Calculated properties

When a (010) film of NaGaO2 (about 7 Å thick, with K for the outermost Na) is calculated with DFT-HSE06, the computed band gap Eg is 4.0 eV.

When the (110) facet of intermetallic Zr2NbBi (P4/mmm) (10.4 Å film) is calculated with HSE03, the computed band gap Eg is 0.0 eV.

When the (010) surface of Au3In2Sn (P21/m) (3.8 Å film) is calculated with MS-B86bl, the computed band gap Eg is 0.0 eV.

We ran r²SCAN+rVV10 on the titanium cobalt germanide TiCoGe2 (P4/nmm) and found that its computed band gap Eg is 0.0 eV.

We ran rSCAN on the (11-20) surface of Pb5STe4 (R-3m) (4.5 Å film) and found that its computed band gap Eg is 1.5 eV.

When HfRhAs (Pnma) is calculated with DFT-PBEsol, the computed band gap Eg is 0.0 eV.

We ran PBEsol+D3(BJ) on the (010) facet of lithium azide (LiN3) (C2/m) (6.6 Å film) and found that its computed band gap Eg is 4.3 eV.

We ran TM on the (010) facet of titanium tungsten niobium oxide TiW2NbO8 (Imm2) (3.4 Å film) and found that its computed band gap Eg is 0.0 eV.

We ran DFT-HSE06 on the (110) facet of intermetallic BaCaZn (P4/nmm) (8.1 Å film) and found that its computed band gap Eg is 0.0 eV.

We ran HSEsol on Al3In3S2Te4 (Cm) and found that its computed band gap Eg is 1.9 eV.

We ran HSE03 on the lead tin telluride Pb4SnTe5 (Immm) and found that its computed band gap Eg is 0.8 eV. Experimentally, Pb0.8Sn0.2Te (alloy, Fm-3m) has a band gap of 0.21 eV (300 K, p-type, near-surface region, from extrapolation of capacitance curve, electrolyte capacitance-voltage).

We ran DFT-HSE06 on the (010) facet of iron silicide Fe3Si4 (C2/m) (3.6 Å film) and found that its computed band gap Eg is 0.0 eV.

When the (001) facet of intermetallic Mg2Pd4Sn3 (C2/m) (9.1 Å film) is calculated with DFT-PBEsol, the computed band gap Eg is 0.0 eV.

We ran AM05 on Li5SbO5 (C2/m) and found that its computed band gap Eg is 3.2 eV.

When intermetallic TaTiPtAl3 (P63mc) is calculated with WC, the computed band gap Eg is 0.0 eV.

We ran HSE12s on intermetallic Ti4RhPd (P4/mmm) and found that its computed band gap Eg is 0.0 eV.

When a (100) film of HfRhSi (about 13 Å thick, with Nb for the outermost Hf) is calculated with DFT-HSE06, the computed band gap Eg is 0.0 eV.

When intermetallic Sc4ZrAg (P4/mmm) is calculated with optB86b-vdW, the computed band gap Eg is 0.0 eV.

When the (100) facet of intermetallic V4NiGa (Cmmm) (7.8 Å film) is calculated with HISS, the computed band gap Eg is 0.0 eV.

We ran HSE12s on the (100) facet of tungsten tantalum arsenide WTaAs3 (C2/m) (16.6 Å film) and found that its computed band gap Eg is 0.0 eV.

When intermetallic PtPb2 (I4/mcm) is calculated with DFT-PBEsol, the computed band gap Eg is 0.0 eV.

We ran DFT-HSE06 on the (100) surface of CaZn2GaSi (I-4m2) (8.0 Å film) and found that its computed band gap Eg is 0.0 eV.

We ran DFT-PBEsol on a (010) film of Au5Cu (about 8 Å thick ({11-20} on the underlying hexagonal axes), with Li for the outermost Au) and found that its computed band gap Eg is 0.0 eV.

When the rubidium cesium gold phosphide RbCsAu4P2 (F222) is calculated with revPBE0, the computed band gap Eg is 2.4 eV.

We ran HSE12s on the cadmium zinc telluride CdZnTe2 (Pmc21) and found that its computed band gap Eg is 1.9 eV.

When intermetallic TaNb3Ru4 (P4/mmm) is calculated with HSE12s, the computed band gap Eg is 0.0 eV.

When the (100) surface of Pd7Cu5 (C2/m) (3.6 Å film) is calculated with vdW-DF-cx, the computed band gap Eg is 0.0 eV.

When the (100) surface of Nb3Ru (Immm) (9.6 Å film) is calculated with DFT-r2SCAN, the computed band gap Eg is 0.0 eV.

We ran DFT-HSE06 on the (100) facet of intermetallic La2Ir2Cu (Immm) (6.4 Å film) and found that its computed band gap Eg is 0.0 eV.

When the (010) facet of magnesium cadmium telluride MgCd5Te6 (Cm) (13.7 Å film) is calculated with DFT-r2SCAN, the computed band gap Eg is 1.9 eV.

We ran HISS on the (010) facet of intermetallic Ba3Ag4Sn2 (C2/m) (9.6 Å film) and found that its computed band gap Eg is 0.0 eV.

When the zirconium tin germanide Zr6Sn2Ge (P-62m) is calculated with WC, the computed band gap Eg is 0.0 eV.